Simulation summary

With DFT-r2SCAN, we obtain for a N interstitial defect neighboring Se on a lattice site in diamond cubic Si (Fd3̄m) (charge +1, Cs symmetry, local vibrational mode: the 3rd highest of 3, mostly of atoms other than the defect's N) a harmonic wavenumber of 601 cm-1, a harmonic wavenumber (64-site cell, one k-point) of 601 cm-1, a harmonic wavenumber (¹⁵N in place of ¹⁴N at the defect's N) of 599 cm-1 and a harmonic wavenumber (³⁰Si in place of ²⁸Si at a Si 1.76 Å from the defect's N) of 591 cm-1.